Computed values

Q: What does r2SCAN+U+rVV10 give for FeRhO2(SO4) (space group Pm)?
A: The density is 4.93 g/cm³, the energy above competing phases is 29 meV/atom and the states at Fermi level is 0.08 per eV per atom.

Task: estimate the r2SCAN+rVV10 result for PdAs2S4 (space group R-3m).
Answer: density 4.01 g/cm³, energy above competing phases 96 meV/atom and cohesive energy 3.43 eV/atom

Task: estimate the r²SCAN result for ordered Cs0.5Li0.5Sn (space group Fd-3m).
Answer: density 4.07 g/cm³, energy above competing phases 22 meV/atom and cohesive energy 2.54 eV/atom

Task: estimate the r2SCAN+rVV10 result for Ba3Mo2O7 (space group I4/mmm).
Answer: density 6.76 g/cm³, energy above competing phases -3 meV/atom and cohesive energy 5.97 eV/atom

Q: What does r²SCAN give for InRuO4 (space group P2/c)?
A: The density is 6.65 g/cm³ and the cohesive energy is 4.72 eV/atom.

Task: estimate the r²SCAN result for TiAs (space group P63/mmc).
Answer: density 5.90 g/cm³, energy above competing phases -156 meV/atom, cohesive energy 4.84 eV/atom and states at Fermi level 0.47 per eV per atom

Task: estimate the r2SCAN+rVV10 result for MgAu2S2 (space group P3121).
Answer: density 7.33 g/cm³, energy above competing phases 70 meV/atom and cohesive energy 3.76 eV/atom

Q: What does r²SCAN give for Mn3GaN (space group Cmcm)?
A: The density is 6.72 g/cm³, the energy above competing phases is -14 meV/atom, the cohesive energy is 3.87 eV/atom and the states at Fermi level is 0.29 per eV per atom.

Task: estimate the r2SCAN+rVV10 result for PtIn2Se5 (space group I41).
Answer: density 6.63 g/cm³, energy above competing phases 28 meV/atom and cohesive energy 3.67 eV/atom

Q: What does r²SCAN give for Mn3Ir5Al4 (space group P4mm)?
A: The density is 12.48 g/cm³, the cohesive energy is 5.75 eV/atom and the states at Fermi level is 0.247 per eV per atom.

Task: estimate the r2SCAN+rVV10 result for Ac2Zn3P4 (space group Pmn21) (no spin).
Answer: density 6.55 g/cm³ and cohesive energy 3.96 eV/atom

Q: What does r²SCAN give for KTiCd5 (space group P-1)?
A: The density is 6.64 g/cm³, the energy above competing phases is 56 meV/atom, the cohesive energy is 1.61 eV/atom and the states at Fermi level is 0.42 per eV per atom.

Q: What does r2SCAN+rVV10 give for BeSi2Sb2 (space group C2/c)?
A: The density is 4.40 g/cm³, the energy above competing phases is 50 meV/atom and the cohesive energy is 3.77 eV/atom.

Q: What does r²SCAN give for ordered AgIn0.5Al0.5O2 (space group Pbcn)?
A: The density is 6.88 g/cm³, the energy above competing phases is 36 meV/atom and the cohesive energy is 4.56 eV/atom.

Task: estimate the r2SCAN+rVV10 result for YMg2O2(PO4) (space group P-1).
Answer: density 3.99 g/cm³, energy above competing phases 98 meV/atom and cohesive energy 5.99 eV/atom

Q: What does PBEsol give for K12Ti13Te26 (space group R-3)?
A: The density is 4.96 g/cm³, the energy above competing phases is 41 meV/atom and the states at Fermi level is 0.43 per eV per atom.

Q: What does r2SCAN+U give for NaCuO2 (space group R-3m)?
A: The density is 4.91 g/cm³ and the energy above competing phases is 38 meV/atom.

Q: What does r²SCAN give for Sr2VO4F (space group P21/c)?
A: The density is 4.29 g/cm³, the energy above competing phases is 16 meV/atom and the cohesive energy is 5.90 eV/atom.

Q: What does r²SCAN give for GeRuO4 (space group Cmmm)?
A: The density is 6.57 g/cm³, the energy above competing phases is 61 meV/atom and the cohesive energy is 5.03 eV/atom.

Q: What does r²SCAN give for PrH3 (space group Pmmn)?
A: The density is 5.70 g/cm³.
Experimentally, PrH3 (Fm-3m) has a density of 5.813 g/cm³ (X-ray).

Task: estimate the r²SCAN result for GdV (space group P4/nmm).
Answer: density 7.28 g/cm³, energy above competing phases 182 meV/atom, cohesive energy 4.16 eV/atom and states at Fermi level 0.92 per eV per atom

Task: estimate the r2SCAN+U+rVV10 result for FeReF7 (space group Fmmm).
Answer: density 4.90 g/cm³ and energy above competing phases 63 meV/atom

Task: estimate the r²SCAN result for Ti2GeO2 (space group C2/m).
Answer: density 5.46 g/cm³, energy above competing phases 117 meV/atom, cohesive energy 5.96 eV/atom and states at Fermi level 0.38 per eV per atom

Q: What does r²SCAN give for NaAgF2 (space group P63/mmc)?
A: The density is 5.31 g/cm³, the energy above competing phases is -5 meV/atom and the cohesive energy is 3.48 eV/atom.